Computed values

## Ga3AlP4 (P-43m), interstitial B, an ordered alloy
HSE06 results
remark: a lower state may be missing; a charge may not be stable; a further charge may be stable; this method missed its lab check
highest stable charge: 3 e

## Ge4Se3S (P-1, triclinic), H interstitial, an ordered alloy
DD-RSH-CAM results
remark: a lower state may be missing; this method missed its lab check
highest stable charge: 1 e
lowest stable charge: -1 e

## AlInP2 (P-4m2, tetragonal), Ag incorporated on the In sublattice
DD-RSH-CAM results
highest stable charge: 1 e
lowest stable charge: -2 e

## YAl3N4 (Cm), Pb on Al's site, an ordered alloy, on the 2a site with 4 N neighbours at a mean 1.96 Å
DD-RSH-CAM results
remark: this method missed its lab check
highest stable charge: 1 e

## Zn2SnO4 (P4122), Ba on Zn's site, on the 4c site with 4 O neighbours at a mean 1.99 Å
DD-RSH-CAM results
highest stable charge: 2 e
lowest stable charge: 0.00 e

## rhombohedral perovskite lanthanum aluminium oxide, Si interstitial
r2SCAN with HSE06 band edges results
remark: a further charge may be stable; a lower state may be missing
highest stable charge: 4 e
lowest stable charge: 0.00 e

## ZnMgO2 (Pmc2_1, orthorhombic), Rh incorporated on the Zn sublattice, an ordered alloy
HSE06 results
highest stable charge: 2 e
lowest stable charge: 0.00 e

## diarsenic triselenide (C2/m, monoclinic), vanadium incorporated on the As sublattice, on the 4i site with 6 Se neighbours at a mean 2.68 Å
HSE06 results
remark: a further charge may be stable; this method missed its lab check
highest stable charge: 0.00 e
lowest stable charge: -1 e

## Al2SbAs (P-4m2, tetragonal), Cu interstitial, an ordered alloy
DD-RSH-CAM results
remark: a lower state may be missing; this method missed its lab check
highest stable charge: 1 e
lowest stable charge: 0.00 e

## rhombohedral Bi2Se3 (R-3m), Sr on Bi's site
DD-RSH-CAM results
remark: this method missed its lab check
highest stable charge: 0.00 e
lowest stable charge: -1 e

## luzonite-type AlGa3As4, Ge incorporated on the Al sublattice, an ordered alloy
HSE06 results
remark: this method missed its lab check
highest stable charge: 1 e
lowest stable charge: 0.00 e

## CdI2-type hafnium(IV) sulfide, Bi incorporated on the Hf sublattice
r2SCAN+rVV10 with HSE06 band edges results
remark: a further charge may be stable; this method missed its lab check
highest stable charge: 0.00 e
lowest stable charge: -1 e

## alpha-germanium(II) selenide, Sn incorporated on the Se sublattice
DD-RSH-CAM results
remark: a further charge may be stable; a charge may not be stable
highest stable charge: 4 e

## InAl7N8 (Cm), Sc on In's site, an ordered alloy
DD-RSH-CAM results
highest stable charge: 1 e
lowest stable charge: 0.00 e

## Zn7MgSe8 (F-43m, cubic), Ni incorporated on the Zn sublattice, an ordered alloy, on the 24g site with 4 Se neighbours at a mean 2.46 Å
HSE06 results
remark: this method missed its lab check
highest stable charge: 0.00 e
lowest stable charge: -1 e

## HfSiO4 (I41/amd), Be on Hf's site
HSE06 results
remark: a charge may not be stable
highest stable charge: 3 e

## rock-salt lead monoselenide (Fm-3m, cubic), Si incorporated on the Pb sublattice
r2SCAN+rVV10 with HSE06 band edges results
remark: this method missed its lab check
highest stable charge: 2 e
lowest stable charge: 0.00 e

## rutile GeO2 (P42/mnm), W on Ge's site
HSE06 results
remark: a further charge may be stable
highest stable charge: 2 e
lowest stable charge: 0.00 e

## CdMg3Te4 (P-43m, cubic), Zr incorporated on the Mg sublattice, an ordered alloy
r2SCAN+rVV10 with HSE06 band edges results
highest stable charge: 2 e
lowest stable charge: 0.00 e

## ferroelectric LiNbO3 (R3c), Re on Nb's site
DD-RSH-CAM results
highest stable charge: 2 e
lowest stable charge: -4 e

## B-Ta2O5 (C2/c), Br on O's site, on the 4e site with 2 Ta neighbours at a mean 1.91 Å
r2SCAN with HSE06 band edges results
remark: a further charge may be stable; this method missed its lab check
highest stable charge: 7 e

## Al8SbAs7 (F-43m), interstitial Mg, an ordered alloy
HSE06 results
remark: a lower state may be missing; this method missed its lab check
highest stable charge: 2 e

## hafnium zirconate (P-1, triclinic), In incorporated on the Zr sublattice, an ordered alloy
DD-RSH-CAM results
remark: a further charge may be stable; this method missed its lab check
highest stable charge: 1 e

## GaAlSb2 (P-4m2), Sn on Ga's site, an ordered alloy
r2SCAN+rVV10 with HSE06 band edges results
remark: this method missed its lab check
highest stable charge: 1 e
lowest stable charge: 0.00 e

## ZnMgSe2 (P-4m2, tetragonal), Gd incorporated on the Zn sublattice, an ordered alloy
r2SCAN+rVV10 with HSE06 band edges results
remark: this method missed its lab check
highest stable charge: 1 e
lowest stable charge: 0.00 e

## Al4Sb3As (P-43m), interstitial Cl, an ordered alloy
r2SCAN+rVV10 with HSE06 band edges results
remark: a lower state may be missing
highest stable charge: 1 e
lowest stable charge: -1 e

## cubic lanthanum sesquioxide, P incorporated on the La sublattice, on the 8a site with 6 O neighbours at a mean 2.45 Å
HSE06 results
remark: a further charge may be stable
highest stable charge: 2 e
lowest stable charge: 0.00 e

## AlGa7As8 (F-43m, cubic), Cu incorporated on the Al sublattice, an ordered alloy
HSE06 results
remark: a further charge may be stable; this method missed its lab check
highest stable charge: 0.00 e
lowest stable charge: -2 e

## normal spinel magnesium aluminium oxide, Sn incorporated on the Al sublattice
HSE06 results
remark: this method missed its lab check
highest stable charge: 1 e